First-principles data

Compound  Space group  Case  Theory  Remark  Result
near-interfacial V_O defect with one H atom added, a-HfO2 on a-InGaZn4O7  -  within non-crystalline InGaZn4O7, 0.6 Å from interface no. 1  HISS  one site in one model; the defect moves or rebonds away from this site; a lower state of another sort isn't counted; a lower structure may be missing; the passivant doesn't stay bonded at the defect; includes a wider rearrangement of the stack; its depth differs with its charge; not checked against measurements  Eb(H) at constant q = +2 (vs. free H atom, Eb > 0 means bound) 0.85 eV
clean InP(110)  -  reaction AsH3(g) → AsH2* + H* (dissociative adsorption; AsH2 goes to the In atom and H to the P atom) at two top atoms that face each other across a trough (bare In and bare P), 1.47 nm² cell  rev-vdW-DF2//r2SCAN+rVV10  not checked against measurements  energy of adsorption of the unreacted species (exothermic taken as negative) -0.53 eV; reaction energy relative to the separated reactants -0.66 eV
amorphous In-Ga-Zn oxide (In:Ga:Zn = 1:3:6)  -  Zn atom (bonded to 4 O; 3.68 Å from the defect) at an O vacancy (charge 0; the missing O was bonded to 2 Ga and 1 Zn; nearest metals Ga at 1.0 Å, Ga at 2.0 Å, Zn at 2.4 Å, Zn at 3.1 Å and Zn at 3.6 Å)  LAK on r2SCAN geometries  such values missed their lab check; a learned potential made the glass  C_Q (e²qQ/h) of ⁶⁷Zn -35.0 MHz
Si2Cl6(ads) → SiCl2SiCl3(ads) + Cl(ads) on TaSi2(10-12) (Si termination, F precoverage 15.7 nm⁻²)  -  cell cross-section 1.53 nm^2  r2SCAN+rVV10//rev-vdW-DF2  the same calculation in rev-vdW-DF2 missed its lab check on clean surfaces' barriers; the surface itself rearranges; the layer rearranges into a lower form than its reference; the layer has a lower arrangement that the search missed; the barrier may be far too high, as the path may not begin at the reactant's lowest pose; counts from the reactant's rearranged layer; the top may be too high, as its layer is in a higher form than the reactant's; the search may have missed a lower arrangement of the layer; may include a further rebuilding of the surface; no saddle was found on the path  E_max(proposed path) − E(adsorbed reactant) 2.55 eV
β-Si3N4(0001) with NH2 and NH coverages of 6.0 and 6.0 nm⁻²  -  band of the N-C stretch of CH3 bonded to N (mixed with the N-C stretch of CH2 bonded to C and N; C-C stretch of CH3 bonded to C; the higher in wavenumber of 2 such; one mode per cell) at the reacting site before the step N-Hf(NH2)(NEtMe)2* + NH3 → N-Hf(NH2)2(NEtMe)* + HNEtMe (earlier: Hf(NEtMe)4 binds at N-H and loses NEtMe as HNEtMe, then NH3 replaces the grafted group's NEtMe with NH2, releasing HNEtMe), supercell cross-section 1.5 nm²  r2SCAN+rVV10  not checked against measurements  surface-normal component of the infrared intensity per cell 1.4 km/mol
non-crystalline In-Zn oxide of metal composition In:Zn = 1:2  -  Zn atom (neighbours O at 1.96, 1.97, 2.02 and 2.37 Å; H at 1.64 Å; nearest metal In at 2.97 Å; 1.64 Å from the defect) at interstitial H (charge -1; as H on metal; nearest metals Zn at 1.6 Å, In at 1.8 Å, Zn at 2.3 Å, Zn at 3.3 Å and In at 3.4 Å)  r2SCAN ΔSCF  not checked against measurements; a learned potential made the glass; usually not the lowest form at this charge; without the cell's charged background, about 0.2 eV higher per unit of positive charge  XPS chemical shift ΔEb of the Zn 2p level relative to its mean in the defect-free film -0.02 eV
pristine Al(111) surface  -  reaction InMe3 → InMe2* + Me* (dissociative adsorption), periodic surface cell, 1.10 nm²  rev-vdW-DF2//r2SCAN+rVV10  not checked against measurements  precursor-state adsorption energy before reaction (negative = bound) -0.71 eV; reaction energy relative to the separated reactants -1.13 eV
alpha-Al2O3  R-3c  Hf on Al's site next to a vacancy of O, charge 0, spin 1/2, about C1 symmetry, nucleus: Al with 5 O at 1.81 to 2.02 Å, 2.69 Å from the atom with the most spin  PBEsol on HSE06 geometries  -  ²⁷Al quadrupolar coupling constant -7.54 MHz; Voronoi atomic spin population ρ 0.139 electrons